DFT results

When a two-dimensional structure of LaHBr₂ in P6₃/mmc (thickness 1 layer) is calculated with vdW-DF2, the electron affinity is 4.03 eV.

When the (11-20) surface of BaZnSi in P63/mmc (4.3 Å film) is calculated with hybrid DFT (HSE06), the electron affinity is 2.03 eV.

When the (010) surface of GaAlS3 in Pnma (3.6 Å film) is calculated with DFT (LDA), the electron affinity is 3.95 eV.

When the (1 1 0) face of Pb₂SSe in I4₁/amd (thickness t = 4.2 Å) is calculated with TASK, the electron affinity is 2.19 eV.

When the (10-10) surface of Pb6STe5 in P-3m1 (11.7 Å film) is calculated with DFT-PBEsol, the electron affinity is 4.21 eV.

When the (010) surface of Sr5N2S2 in C2/m (9.7 Å film) is calculated with DFT-PBEsol, the electron affinity is 2.29 eV.

When the (0 1 0) face of PbCd₂ZnSe₄ in Cm (thickness t = 4.2 Å) is calculated with DFT (r2SCAN), the electron affinity is 2.95 eV.

We ran DFT-PBEsol on the (11-20) surface of Ga4AlN2As3 in R3m (5.5 Å film) and found that its electron affinity is 4.46 eV.

When the (100) surface of SrSeO3 in P21/m (8.4 Å film) is calculated with DFT (r2SCAN), the electron affinity is 1.07 eV.

When the (0 1 0) face of CsMgTlTe₂ in C2/m (thickness t = 9.4 Å) is calculated with DFT-PBEsol, the electron affinity is 2.43 eV.

When a sheet of CaPS3 in R-3 (1 layer) is calculated with DFT (LDA), the electron affinity is 4.29 eV.

When the (112̄0) face of Cd₂HgSSe₂ in P3m1 (thickness t = 6.4 Å) is calculated with DFT-PBEsol, the electron affinity is 4.32 eV.